rev-vdW-DF2 run on bare Pd(111), ordered monolayer of the amine C8H19N (R-NH2 → RNH2*, R = octyl), 5.09 molecules per nm², 1 per cell (remark: this kind of calculation missed its lab check; r2SCAN+rVV10's magnetism here may be an artefact) finished: monolayer thickness (top atom of the uncoated surface to top atom of the molecules, excluding H) = 11.0 Å
r²SCAN+rVV10 run on polar Pca2₁ Hf0.5Zr0.5O2 with cation-site fractions of 3.12% Ge and 3.12% Ce, fully relaxed Hf15Zr15GeCeO64 supercell, one special quasi-random structure (remark: not checked against measurements) finished: Hill bulk modulus, B_H = 211 GPa, shear modulus (Voigt–Reuss–Hill average) = 107 GPa
r2SCAN meta-GGA run on amorphous Ga-Zn oxide (Ga:Zn = 2:1), Ga atom (bonded to 4 O; 2.08 Å from the defect) at an O vacancy (charge +2; the missing O was bonded to 3 Ga; nearest metals Ga at 2.1 Å, Ga at 2.1 Å, Ga at 2.6 Å, Ga at 2.8 Å and Zn at 2.9 Å) (remark: such values missed their lab check; a learned potential made the glass) finished: C_Q(⁷¹Ga) = 26.8 MHz, EFG asymmetry parameter η = 0.40
DD-PBE0 on HSE06 geometries run on monoclinic zirconium(IV) oxide, complex of a substitutional La impurity at the Zr site and a substitutional Hf impurity at the Zr site, charge 0, spin 1/2, about C1 symmetry, nucleus: La with 7 O at 2.25 to 2.45 Å, part of the defect, 2.38 Å from the atom with the most spin (remark: a lower, rearranged state exists) finished: spin density integrated over the atom's Voronoi cell = 0.022 electrons
RPBE//r²SCAN+rVV10 run on zinc-blende ZnS(110), with one H2S for each top Zn, a third of them split into SH and H, etch step *Zn + *SH + HCl(g) → *Zn-Cl + H2S(g) (HCl turning SH into H2S), 1.22 nm² cell (remark: not checked against measurements; includes a rearrangement after desorption; the product is barely a minimum; the reference surface relaxed to a lower form) finished: product desorption energy = -0.99 eV
LDA on r²SCAN+rVV10 geometries run on a shorted capacitor of polar (Pca21) Hf0.5Zr0.5O2 (111) between Pt(111) electrodes, 6 cation planes thick, ordered alloy, fcc Pt strained to fit the film, abrupt single-domain model, polarization counted from cubic fluorite, with 1/2 O removed and 1/2 N added for each outermost cation at its top interface, at the top electrode (remark: the same calculation in r2SCAN+rVV10 missed its lab check; an electrode reconstructed; includes any change in the interface's bonding) finished: ΔΦ_B for electrons (P away from electrode − P toward electrode) = -0.12 eV
r²SCAN on HSE06 geometries run on 4H-SiC (space group P63mc), Ga on Si's site next to vanadium (V, which isn't a vacancy) on Si's site, 4H polytype, charge -1, spin 1/2, on the hexagonal site of Si and the quasi-cubic site of Si, about Cs symmetry, nucleus: C with 3 Si at 1.87 Å and 1 V at 1.97 Å, 1.97 Å from the atom with the most spin, mean of 2 alike finished: spin density integrated over the atom's Voronoi cell = -0.008 electrons
RPBE ΔSCF on r²SCAN+rVV10 geometries run on bare TiN(100), O atom (in OH; bonded to H, and to Ti of the surface) of the adsorbed product of the step H2O → OH* + H* (H2O dissociates at a bond to H), coverage 0.86 per nm² (remark: not checked against measurements; the product may have lower forms) finished: shift in O 1s core ionisation energy (binding energy plus adsorbate-free surface work function) relative to oxygen attached to 2 H in H2O gas = -6.64 eV
r²SCAN+rVV10 run on a shorted capacitor of polar (Pca21) Hf0.5Zr0.5O2 (001) between Ti-ended TiN(111) electrodes, 8 cation planes thick, ordered alloy, rock-salt TiN strained to fit the film, abrupt single-domain model, polarization counted from cubic fluorite, with 1/2 O added and 1/2 H added for each outermost cation at its top interface, polarized away from the top interface, at the interface that the polarization points away from (remark: not checked against measurements; the film became distorted at an interface) finished: areal density of Hf(film)–Ti(electrode) contacts = 11.4 per nm², d_min(Hf_film–Ti_electrode) = 3.07 Å, average Hf(film)–Ti(electrode) contact distance = 3.47 Å, areal density of Zr(film)–Ti(electrode) contacts = 11.4 per nm², d_min(Zr_film–Ti_electrode) = 3.07 Å, average Zr(film)–Ti(electrode) contact distance = 3.41 Å
HSE06 ΔSCF on r²SCAN+rVV10 geometries run on bare β-Si3N4(0001), C atom (in C5HF6O2; bonded to H and 2 C, and to Si of the surface) of reacted hexafluoroacetylacetone (enol) (split into C5HF6O2 (on N and Si) and H (on N)), coverage 0.67 per nm² (remark: not checked against measurements; the surface is metastable, as it has a lower form; other products may be lower) finished: C 1s XPS chemical shift with respect to gaseous hfacH (C bonded to H and 2 C) = -1.53 eV
r²SCAN molecular dynamics run on bare (100) face of Si with tilted dimers in p(2×2) periodicity, one impact of a neutral 25 eV Ar atom, incidence angle 55° to the normal, impact parameters 0.80 Å (Si, at the top) and 1.31 Å (Si, 1.4 Å below the top), 0 K, depth zero at the highest host atom, positive inward, negative outward (remark: one trajectory, not a mean) finished: projectile's kinetic energy 1.2 fs into the simulation = 25.02 eV, projectile's kinetic energy 7.1 fs into the simulation = 24.84 eV, projectile's kinetic energy 13.1 fs into the simulation = 23.96 eV, projectile's kinetic energy 19.2 fs into the simulation = 21.50 eV, projectile's kinetic energy 26 fs into the simulation = 14.47 eV, projectile's kinetic energy 34.2 fs into the simulation = 10.55 eV
ωB97X-D3(BJ) run on the transition state of the gas-phase protolysis Si(NH2)(OCH3)3 + NH3 → Si(NH2)2(OCH3)2 + CH3OH, singlet path finished: length of the breaking Si–O bond = 1.97 Å, MBO of the breaking Si–O bond = 0.66, length of the breaking H–N bond = 1.25 Å, MBO of the breaking H–N bond = 0.50, length of the developing silicon–nitrogen bond = 1.87 Å, BO_Mayer(Si–N) of the forming bond = 0.84
harmonic transition-state theory on optB88-vdW//rev-vdW-DF2 run on SiClF3* → SiClF2* + F* on Si-terminated HfSi(210) (b < c < a) (remark: the same calculation in rev-vdW-DF2 missed its lab check on barriers; DFT didn't follow the whole path) finished: log10(k_f/s⁻¹) at 200 °C = 9.2, log10(k_f/s⁻¹) at 300 °C = 9.7, log10(k_f/s⁻¹) at 400 °C = 10.0, log₁₀(k_−1/s⁻¹), reverse step, per site with θ = 1 for each reacting adsorbate, T = 300 °C = -2.6, log10 of the reactive sticking probability at 300 °C = -2.0
rev-vdW-DF2 run on SiH2I2* dissociation into SiHI2* and H* on Si-terminated TaSi2(10-12) with 9.2 preadsorbed Cl atoms per nm², in-plane cell area 1.53 nm² (remark: this method missed its lab check on clean surfaces' barriers; the surface itself rearranges; the layer rearranges into a lower form than its reference; it may split as it lands; the layer has a lower arrangement that the search missed; counts from the reactant's rearranged layer; the top may be too high, as its layer is in a higher form than the reactant's; may include a further rebuilding of the surface; the layer is metastable) finished: E_TS − E_IS, with the adsorbed reactant as initial state = 1.96 eV
HSE06 on r²SCAN+rVV10 geometries run on bilayer of MoSiGeN4 (N-Ge-N-Mo-N-Si-N from the bottom) on MoSiGeN4 (N-Si-N-Mo-N-Ge-N from the bottom) in AbBcBbA BaAcAaB stacking, stacking written from the bottom layer up, anion sites capitalized (remark: not checked against measurements) finished: E_VBM(Γ) − E_vac (top side) = -5.536 eV, layer-projected weight of the valence band maximum (VBM) on layer 1 from the bottom = 50 %, layer-projected weight of the valence band maximum (VBM) on layer 2 from the bottom = 50 %, conduction band edge at K with respect to the vacuum level above the slab = -3.764 eV, layer 1 character of the conduction-band minimum (bottom layer = 1) = 50 %, layer 2 character of the conduction-band minimum (bottom layer = 1) = 50 %
DFT (PBEsol) run on O-deficient orthorhombic Pca2_1 Hf0.5Zr0.5O2 with uncompensated vacancies on 1.56% of the O sites, (001) layer under equibiaxial strain of +2%, one Hf16Zr16O63 special quasi-random cell, domain-wall-free switching with interchange of spacer and polar sublayers (remark: not checked against measurements) finished: activation barrier for ferroelectric switching = 25.6 meV per formula unit, end-point energy difference of the switching path (final minus initial) at fixed dopant arrangement = 9.4 meV per formula unit, ferroelectric polarization P_s along c, half of the total reversal 2P_s = 47.6 μC/cm²
r²SCAN with HSE06 band edges run on rhombohedral lanthanum aluminium oxide, substitutional B impurity at the O site, dopant-favourable growth limit, (Δμ_B, Δμ_O) = (-0.6, -5.63) eV with respect to the elements (remark: not checked against measurements) finished: E_f(q = -2, E_F = E_VBM) = 13.28 eV, E_f(q = -3, E_F = E_VBM) = 18.10 eV
harmonic transition-state theory on rev-vdW-DF2 run on Si3H8(ads) → SiH3SiH2SiH2(ads) + H(ads) on TiSi2(111) (C54 phase, Si termination, F precoverage 15.4 nm⁻²), in-plane cell area 1.36 nm² (remark: this method missed its lab check on clean surfaces' barriers; the surface itself rearranges; the layer rearranges into a lower form than its reference; an adsorbed state may be short-lived; it may split as it lands; the layer has a lower arrangement that the search missed; counts from the reactant's rearranged layer; may include a further rebuilding of the surface) finished: log10(k_f/s⁻¹) at 200 °C = -3.3, log10(k_f/s⁻¹) at 300 °C = -0.7, log10(k_f/s⁻¹) at 400 °C = 1.1
rev-vdW-DF2 run on pristine (110) surface of rutile TiO2, ordered monolayer of the thiol C11H22S (R-SH → RS* + H*, R = undec-10-enyl, H* on a surface anion) (remark: this kind of calculation missed its lab check; sensitive to the slab's thickness; at one density or more, not every molecule is bonded to the surface; at one density or more, protons moved, so the layer isn't quite the equation's product) finished: coverage Γ of lowest E per molecule (tested at 2.61, 3.49 and 5.23) = 2.61 molecules/nm²
DFT (PBEsol) run on flat-constrained layered hexagonal Zn0.67Mg0.33O with 2.08% S substitution on the anion sublattice, fully relaxed Zn32Mg16O47S supercell, one special quasi-random structure (remark: not checked against measurements) finished: a lattice parameter = 3.452 Å, c-axis lattice parameter = 4.406 Å
optB86b-vdW on r²SCAN geometries run on niobium disilicide (space group P6_222), Cr diffusion via vacancies, Nb-substitutional, in a pair with V_Nb, rich limits at Δμ_i = 0 or zero vacancy formation energy, whichever is reached first, without other compounds (remark: the same calculation in r2SCAN missed its lab check; an upper bound; diffusion in real samples may be far faster) finished: Nb-rich activation energy for diffusion via equilibrium vacancies = 8.14 eV, Si-rich activation energy for diffusion via equilibrium vacancies = 6.54 eV
ωB97X-D3(BJ) run on reactant complex of the gas-phase ligand exchange Ru(acac)2(CO)2 + AlH3 → RuH(acac)(CO)2 + AlH2(acac), singlet; acac: acetylacetonate finished: r(Al–O) for the bond made in the reaction = 1.95 Å, Mayer bond order (MBO) of the Al–O bond created during the reaction = 0.45
HSE06 ΔSCF on r²SCAN geometries run on α-SnO (space group P4/nmm), F on O's site next to In on Sn's site, charge 0, atom: O with 3 Sn at 2.16 to 2.23 Å, 1 In at 2.41 Å and 1 F at 2.70 Å, 2.4 Å from the defect (remark: such values missed their lab check) finished: binding-energy shift of the O 1s photoemission peak from its position in the defect-free material = -0.20 eV
rev-vdW-DF2 run on Ni(CH3N(CH3)CH2C(CH3)O) adsorbed on Al-terminated NiAl(100) (remark: this method missed its lab check) finished: energy of formation from Ni(s), CH4(g), H2O(g), NH3(g) and H2(g) = 2.22 eV
r²SCAN+rVV10 run on vitreous MgSiO3, reaction Si-O + H2 → Si-H + H-O of one molecule with one Si-O bond, local environment of one typical 1.73 Å bond: 4 O around the attacked Si, 2 Si and 1 Mg around the leaving O, whose remaining bonds make 94° and 158° with that bond (remark: a learned potential made the glass; other bonds change too; rough, as the saddle's unstable mode wasn't resolved; a higher saddle may lie on the way) finished: ZPE(TS) − ZPE(free gas) − ZPE(empty glass) = 0.17 eV
ωB97M-V//ωB97X-D3(BJ) run on homogeneous gas reaction Ta(CH3)3Cl2 + O → Ta(CH2)(CH3)2Cl2 + OH (abstraction by O) (remark: this method missed its lab check on activation energies; the saddle lies below the separated products) finished: activation enthalpy at 298 K relative to the separated reactants on the triplet surface = -125.2 kJ mol⁻¹
rev-vdW-DF2 run on Mo(C6H6)* on O-precovered Mo(321), 16.2 O nm⁻², in-plane cell area 1.11 nm² (remark: an adsorbed state may be short-lived) finished: d_min(Mo_ads-Mo_surf) = 2.73 Å, longest molybdenum-carbon bond length in the adsorbate = 2.35 Å, max. C-C bond length (adsorbate) = 1.45 Å
ωB97M-V//r²SCAN+rVV10 run on CuBr surface with (110) orientation, reaction CuCl* → Cu vacancy + CuCl(g) at a top Cu atom (originally bonded to 3 Br), surface area of 1.78 nm² per cell (remark: not checked against measurements; the whole slab distorted, so it may not be the real surface) finished: E_des of the etch product = 2.86 eV
r2SCAN meta-GGA run on amorphous In-Ga mixed oxide with a molar In-to-Ga ratio of 3:1, In atom (bonded to 5 O at 2.08 to 2.28 Å), quenched sample no. 8, free of defects (remark: such values missed their lab check, which had only other elements; a learned potential made the glass) finished: C_Q(¹¹⁵In) = -259 MHz, EFG asymmetry parameter η = 0.86
RPBE//rev-vdW-DF2 run on the reaction AlH3* + CuCl* → AlH3Cl* + Cu* on Al/Cu-terminated θ-CuAl2(101) finished: activation energy relative to the separately adsorbed reactants = 0.26 eV
r²SCAN+rVV10 run on α-quartz SiO2(0001) slab with geminal silanols at 9.7 per nm², band of the Si-O stretch of O bonded to Hf and Si (mixed with the Hf-O stretch of O bonded to Hf and Si; one mode per cell) at the reacting site after the step O-H* + HfCl4 → O-HfCl3* + HCl, in-plane cell area of 1.4 nm² (remark: such values missed their lab check in r2SCAN+rVV10; the product may have lower forms) finished: wave number (harmonic) = 1033 cm^-1, harmonic wavenumber with deuterium substituted for hydrogen = 1035 cm^-1
HSE06 on r²SCAN geometries run on a-InGaZnO (In:Ga:Zn = 2:1:2), Zn atom (bonded to 4 O; 3.26 Å from the defect) at an O vacancy holding one H (charge +1; as H on metal; the missing O was bonded to 1 Ga and 3 Zn; nearest metals Zn at 2.0 Å, Zn at 2.2 Å, Ga at 2.3 Å, Zn at 2.7 Å and Zn at 3.3 Å) (remark: such values missed their lab check; a learned potential made the glass) finished: electric quadrupole interaction constant C_Q(⁶⁷Zn) = -14.8 MHz